First-principles data

r2SCAN gives Sn substituting for Ti in C54 TiSi2 [Fddd] (1 in 12) a lattice parameter along the a axis of 4.778 Å, a b of 8.311 Å, a lattice parameter c of 8.638 Å, a doped-site bond distance d_avg, averaged over the 10 nearest neighbours of 2.864 Å and a relative change in mean atomic volume of 2.424 %.

r2SCAN predicts that a substitutional yttrium impurity at the lanthanum site (site 2 of 2) in RhIr2RuLa6 [R3] (on 1 of 18 sublattice sites) has a lattice parameter along the a axis of 7.215 Å, a lattice parameter c of 19.47 Å, a doped-site bond distance d_avg, averaged over the 4 nearest neighbours of 2.860 Å and a relative change in mean atomic volume of -0.748 %.